DFT results

monoclinic Tl2Rh2USe6 (space group C2/m, No. 12); r2SCAN+rVV10; Tl 6s PDOS at EF (states/eV/Tl atom) 0.013; Tl 6p PDOS at EF (states/eV/Tl atom) 0.22; Rh 4d PDOS at EF (states/eV/Rh atom) 0.33; U 6d PDOS at EF (states/eV/U atom) 0.049; U 5f PDOS at EF (states/eV/U atom) 0.97; Se 4p PDOS at EF (states/eV/Se atom) 0.11
orthorhombic Nb6W5Mn (space group Immm, No. 71); DFT-r2SCAN; Nb 4d PDOS at EF (states/eV/Nb atom) 0.44; W 5d PDOS at EF (states/eV/W atom) 0.42; Mn 3d PDOS at EF (states/eV/Mn atom) 0.91
tetragonal CuAlOSe (space group P4/nmm, No. 129); DFT-r2SCAN; Cu 3d PDOS at EF (states/eV/Cu atom) 0.17; Al 3p PDOS at EF (states/eV/Al atom) 0.12; O 2p PDOS at EF (states/eV/O atom) 0.010; Se 4p PDOS at EF (states/eV/Se atom) 0.48
monoclinic Ca2Rh3Si5 (space group C2/c, No. 15); DFT-r2SCAN; Ca 3d PDOS at EF (states/eV/Ca atom) 0.21; Rh 4d PDOS at EF (states/eV/Rh atom) 0.29; Si 3p PDOS at EF (states/eV/Si atom) 0.23
monoclinic Fe2Co3Pt2 (space group C2/m, No. 12); DFT-r2SCAN; Fe 3d PDOS at EF (states/eV/Fe atom) 0.47; Co 3d PDOS at EF (states/eV/Co atom) 0.50; Pt 5d PDOS at EF (states/eV/Pt atom) 0.28
Ag3PbBr2F6 (space group C2/m); DFT-r2SCAN; Ag 4d PDOS at EF (states/eV/Ag atom) 0.69; Pb 6s PDOS at EF (states/eV/Pb atom) 0.008; Pb 6p PDOS at EF (states/eV/Pb atom) 0.011; Br 4p PDOS at EF (states/eV/Br atom) 0.88; F 2p PDOS at EF (states/eV/F atom) 0.070
BaRh2As2 (space group C2/c); DFT-r2SCAN; Ba 5d PDOS at EF (states/eV/Ba atom) 0.29; Rh 4d PDOS at EF (states/eV/Rh atom) 0.52; As 4s PDOS at EF (states/eV/As atom) 0.042; As 4p PDOS at EF (states/eV/As atom) 0.30
Sr2AgSn (space group P4/mmm); DFT-r2SCAN; Sr 4d PDOS at EF (states/eV/Sr atom) 0.35; Ag 4d PDOS at EF (states/eV/Ag atom) 0.023; Sn 5s PDOS at EF (states/eV/Sn atom) 0.030; Sn 5p PDOS at EF (states/eV/Sn atom) 0.68
tetragonal Zr5Te4 (space group I4/m, No. 87); DFT-r2SCAN; Zr 4d PDOS at EF (states/eV/Zr atom) 0.96; Te 5s PDOS at EF (states/eV/Te atom) 0.007; Te 5p PDOS at EF (states/eV/Te atom) 0.11
hcp indium (space group P6_3/mmc, No. 194); DFT-r2SCAN; In 5s PDOS at EF (states/eV/In atom) 0.12; In 5p PDOS at EF (states/eV/In atom) 0.31
orthorhombic La2CeNiPt2Sn3 (space group Amm2, No. 38); DFT-r2SCAN; La 5d PDOS at EF (states/eV/La atom) 0.35; La 4f PDOS at EF (states/eV/La atom) 0.052; Ce 5d PDOS at EF (states/eV/Ce atom) 0.35; Ce 4f PDOS at EF (states/eV/Ce atom) 0.70; Ni 3d PDOS at EF (states/eV/Ni atom) 0.45; Pt 5d PDOS at EF (states/eV/Pt atom) 0.11
orthorhombic Y2In5Sn (space group Pbam, No. 55); DFT-r2SCAN; Y 4d PDOS at EF (states/eV/Y atom) 0.41; In 5s PDOS at EF (states/eV/In atom) 0.077; In 5p PDOS at EF (states/eV/In atom) 0.22; Sn 5s PDOS at EF (states/eV/Sn atom) 0.079; Sn 5p PDOS at EF (states/eV/Sn atom) 0.24
trigonal CePaCo2P2 (space group P-3m1, No. 164); DFT-r2SCAN; Ce 5d PDOS at EF (states/eV/Ce atom) 0.23; Ce 4f PDOS at EF (states/eV/Ce atom) 0.92; Pa 6d PDOS at EF (states/eV/Pa atom) 0.31; Pa 5f PDOS at EF (states/eV/Pa atom) 0.45; Co 3d PDOS at EF (states/eV/Co atom) 0.23; P 3p PDOS at EF (states/eV/P atom) 0.069
hexagonal terbium diboride (space group P6/mmm, No. 191); DFT-r2SCAN; Tb 5d PDOS at EF (states/eV/Tb atom) 0.56; B 2p PDOS at EF (states/eV/B atom) 0.16
Ba3Pt2Sb3 (space group Cmcm); r2SCAN+rVV10; Ba 5d PDOS at EF (states/eV/Ba atom) 0.14; Pt 5d PDOS at EF (states/eV/Pt atom) 0.23; Sb 5s PDOS at EF (states/eV/Sb atom) 0.011; Sb 5p PDOS at EF (states/eV/Sb atom) 0.29
cubic YPdAgIn (space group F-43m, No. 216); DFT-r2SCAN; Y 4d PDOS at EF (states/eV/Y atom) 0.88; Pd 4d PDOS at EF (states/eV/Pd atom) 0.28; Ag 4d PDOS at EF (states/eV/Ag atom) 0.080; In 5s PDOS at EF (states/eV/In atom) 0.029; In 5p PDOS at EF (states/eV/In atom) 0.64